DFT results

Q: What does r2SCAN+SOC give for holes in rhombohedral CdK₂O₆Se₂ (space group R3̄m) (remark: The holes are so heavy that they may hop rather than move in bands, which the calculation assumes)?
A: The Seebeck coefficient S at T = 900 K and doping concentration 1e+18 cm⁻³ is 840 μV K⁻¹, the Seebeck coefficient S at T = 900 K and doping concentration 1e+19 cm⁻³ is 642 μV K⁻¹, the Seebeck coefficient S at T = 900 K and doping concentration 1e+20 cm⁻³ is 443 μV K⁻¹ and the Seebeck coefficient S at T = 900 K and doping concentration 1e+21 cm⁻³ is 243 μV K⁻¹.

Q: What does HSE06+SOC give for holes in rhombohedral Ba₂SSe (space group R3̄m)?
A: The Seebeck coefficient S at T = 900 K and doping concentration 1e+18 cm⁻³ is 754 μV K⁻¹, the Seebeck coefficient S at T = 900 K and doping concentration 1e+19 cm⁻³ is 556 μV K⁻¹, the Seebeck coefficient S at T = 900 K and doping concentration 1e+20 cm⁻³ is 361 μV K⁻¹ and the Seebeck coefficient S at T = 900 K and doping concentration 1e+21 cm⁻³ is 184 μV K⁻¹.

Q: What does r2SCAN+SOC give for holes in tetragonal TaTe₄ (space group P4/mcc) (remark: The undoped crystal's own electrons and holes change the coefficient by 10 μV/K or more up to 10²¹ per cm³ at 300 K, up to 10²¹ at 600 K and up to 10²¹ at 900 K, and the second set's often at heavier doping and lower temperature too. Those values, of which some even have their sign reversed, hang on the overlap, and on giving electrons and holes the same relaxation time. r2SCAN can close a real gap. HSE06 gives these bands no gap)?
A: The Seebeck coefficient S at T = 900 K and doping concentration 1e+18 cm⁻³ is -13 μV K⁻¹, the Seebeck coefficient S at T = 900 K and doping concentration 1e+19 cm⁻³ is -13 μV K⁻¹, the Seebeck coefficient S at T = 900 K and doping concentration 1e+20 cm⁻³ is -13 μV K⁻¹ and the Seebeck coefficient S at T = 900 K and doping concentration 1e+21 cm⁻³ is -17 μV K⁻¹.

Task: estimate the r2SCAN+SOC result for holes in monoclinic AgAuBaSiTe₄ (space group C2) (remark: The undoped crystal's own electrons and holes change the coefficient by 10 μV/K or more up to 10¹⁸ per cm³ at 300 K, up to 10¹⁹ at 600 K and up to 10¹⁹ at 900 K, and the second set's often at heavier doping and lower temperature too. Those values hang on the gap, and on giving electrons and holes the same relaxation time. r2SCAN usually makes a gap too narrow. HSE06 gives these bands a gap of 0.44 eV).
Answer: Seebeck coefficient S at T = 900 K and doping concentration 1e+18 cm⁻³ 30 μV K⁻¹, Seebeck coefficient S at T = 900 K and doping concentration 1e+19 cm⁻³ 106 μV K⁻¹ and Seebeck coefficient S at T = 900 K and doping concentration 1e+20 cm⁻³ 161 μV K⁻¹

Task: estimate the r2SCAN+SOC result for holes in cubic double perovskite AlO₆Sr₂Ta.
Answer: Seebeck coefficient S at T = 900 K and doping concentration 1e+18 cm⁻³ 840 μV K⁻¹, Seebeck coefficient S at T = 900 K and doping concentration 1e+19 cm⁻³ 642 μV K⁻¹, Seebeck coefficient S at T = 900 K and doping concentration 1e+20 cm⁻³ 444 μV K⁻¹ and Seebeck coefficient S at T = 900 K and doping concentration 1e+21 cm⁻³ 247 μV K⁻¹

Q: What does HSE06+SOC give for holes in KAsO2 (space group Pbcm) (remark: The holes are so heavy that they may hop rather than move in bands, which the calculation assumes)?
A: The Seebeck coefficient S at T = 900 K and doping concentration 1e+18 cm⁻³ is 862 μV K⁻¹, the Seebeck coefficient S at T = 900 K and doping concentration 1e+19 cm⁻³ is 663 μV K⁻¹, the Seebeck coefficient S at T = 900 K and doping concentration 1e+20 cm⁻³ is 465 μV K⁻¹ and the Seebeck coefficient S at T = 900 K and doping concentration 1e+21 cm⁻³ is 266 μV K⁻¹.

Task: estimate the r2SCAN+SOC result for holes in triclinic CdC₇H₂O₆·3H₂O (space group P1).
Answer: Seebeck coefficient S at T = 900 K and doping concentration 1e+18 cm⁻³ 802 μV K⁻¹, Seebeck coefficient S at T = 900 K and doping concentration 1e+19 cm⁻³ 604 μV K⁻¹, Seebeck coefficient S at T = 900 K and doping concentration 1e+20 cm⁻³ 405 μV K⁻¹ and Seebeck coefficient S at T = 900 K and doping concentration 1e+21 cm⁻³ 207 μV K⁻¹

Task: estimate the r2SCAN+SOC result for n-type conduction in orthorhombic AlNbO₄ (space group Pbcn).
Answer: Seebeck coefficient S at T = 900 K and doping concentration 1e+18 cm⁻³ -767 μV K⁻¹, Seebeck coefficient S at T = 900 K and doping concentration 1e+19 cm⁻³ -568 μV K⁻¹, Seebeck coefficient S at T = 900 K and doping concentration 1e+20 cm⁻³ -371 μV K⁻¹ and Seebeck coefficient S at T = 900 K and doping concentration 1e+21 cm⁻³ -184 μV K⁻¹

Q: What does HSE06+SOC give for holes in LaAl(BO3)2 (space group R-3)?
A: The Seebeck coefficient S at T = 900 K and doping concentration 1e+18 cm⁻³ is 881 μV K⁻¹, the Seebeck coefficient S at T = 900 K and doping concentration 1e+19 cm⁻³ is 683 μV K⁻¹, the Seebeck coefficient S at T = 900 K and doping concentration 1e+20 cm⁻³ is 484 μV K⁻¹ and the Seebeck coefficient S at T = 900 K and doping concentration 1e+21 cm⁻³ is 286 μV K⁻¹.

Task: estimate the HSE06+SOC result for holes in monoclinic LaP₂ (space group Cc).
Answer: Seebeck coefficient S at T = 900 K and doping concentration 1e+18 cm⁻³ 436 μV K⁻¹, Seebeck coefficient S at T = 900 K and doping concentration 1e+19 cm⁻³ 465 μV K⁻¹, Seebeck coefficient S at T = 900 K and doping concentration 1e+20 cm⁻³ 276 μV K⁻¹ and Seebeck coefficient S at T = 900 K and doping concentration 1e+21 cm⁻³ 117 μV K⁻¹

Task: estimate the HSE06+SOC result for holes in MgCN2 (space group R-3m).
Answer: Seebeck coefficient S at T = 900 K and doping concentration 1e+18 cm⁻³ 786 μV K⁻¹, Seebeck coefficient S at T = 900 K and doping concentration 1e+19 cm⁻³ 588 μV K⁻¹, Seebeck coefficient S at T = 900 K and doping concentration 1e+20 cm⁻³ 390 μV K⁻¹ and Seebeck coefficient S at T = 900 K and doping concentration 1e+21 cm⁻³ 202 μV K⁻¹

Q: What does HSE06+SOC give for n-type conduction in triclinic Sr₂P₄O₁₂·6H₂O (space group P1̄)?
A: The Seebeck coefficient S at T = 900 K and doping concentration 1e+18 cm⁻³ is -550 μV K⁻¹, the Seebeck coefficient S at T = 900 K and doping concentration 1e+19 cm⁻³ is -353 μV K⁻¹ and the Seebeck coefficient S at T = 900 K and doping concentration 1e+20 cm⁻³ is -168 μV K⁻¹.

Q: What does r2SCAN+SOC give for holes in Dion–Jacobson layered perovskite Ca₂O₁₀RbTa₃?
A: The Seebeck coefficient S at T = 900 K and doping concentration 1e+18 cm⁻³ is 814 μV K⁻¹, the Seebeck coefficient S at T = 900 K and doping concentration 1e+19 cm⁻³ is 615 μV K⁻¹, the Seebeck coefficient S at T = 900 K and doping concentration 1e+20 cm⁻³ is 417 μV K⁻¹ and the Seebeck coefficient S at T = 900 K and doping concentration 1e+21 cm⁻³ is 215 μV K⁻¹.

Q: What does r2SCAN+SOC give for holes in tetragonal Sb₂SiZn (space group I4̄2d) (remark: The undoped crystal's own electrons and holes change the coefficient by 10 μV/K or more up to 10¹⁹ per cm³ at 900 K, and the second set's often at heavier doping and lower temperature too. Those values hang on the gap, and on giving electrons and holes the same relaxation time. r2SCAN usually makes a gap too narrow. HSE06 gives these bands a gap of 1.02 eV)?
A: The Seebeck coefficient S at T = 900 K and doping concentration 1e+18 cm⁻³ is 159 μV K⁻¹, the Seebeck coefficient S at T = 900 K and doping concentration 1e+19 cm⁻³ is 350 μV K⁻¹, the Seebeck coefficient S at T = 900 K and doping concentration 1e+20 cm⁻³ is 189 μV K⁻¹ and the Seebeck coefficient S at T = 900 K and doping concentration 1e+21 cm⁻³ is 82 μV K⁻¹.

Q: What does r2SCAN+SOC give for holes in alpha-Ga₄GeO₈ (remark: The holes are so heavy that they may hop rather than move in bands, which the calculation assumes)?
A: The Seebeck coefficient S at T = 900 K and doping concentration 1e+18 cm⁻³ is 812 μV K⁻¹, the Seebeck coefficient S at T = 900 K and doping concentration 1e+19 cm⁻³ is 613 μV K⁻¹, the Seebeck coefficient S at T = 900 K and doping concentration 1e+20 cm⁻³ is 415 μV K⁻¹ and the Seebeck coefficient S at T = 900 K and doping concentration 1e+21 cm⁻³ is 219 μV K⁻¹.

Q: What does r2SCAN+SOC give for n-type conduction in monoclinic MoO₆Y₂ (space group C2/c) (remark: The electrons are so heavy that they may hop rather than move in bands, which the calculation assumes)?
A: The Seebeck coefficient S at T = 900 K and doping concentration 1e+18 cm⁻³ is -829 μV K⁻¹, the Seebeck coefficient S at T = 900 K and doping concentration 1e+19 cm⁻³ is -630 μV K⁻¹, the Seebeck coefficient S at T = 900 K and doping concentration 1e+20 cm⁻³ is -432 μV K⁻¹ and the Seebeck coefficient S at T = 900 K and doping concentration 1e+21 cm⁻³ is -231 μV K⁻¹.